DFT results

At the r2SCAN molecular dynamics level, one impact of a neutral 25 eV Cl atom on bare Si(100)-p(2×2) surface with asymmetric dimers (normal impact, in-plane distance from the aim point 1.79 Å for outermost-layer Si and 0.84 Å for Si at depth 1.4 Å, sample at 0 K, depths referenced to the topmost host atom, negative outward) (remark: one trajectory, not a mean) shows an increase in potential energy at t = 32.5 fs of 5.35 eV, an increase in potential energy at t = 33.5 fs of 5.28 eV, an increase in potential energy at t = 62.6 fs of 7.45 eV, an increase in potential energy at t = 143.9 fs of 19.15 eV, an increase in potential energy at t = 282.7 fs of 12.56 eV and an increase in potential energy at t = 378.7 fs of 11.09 eV.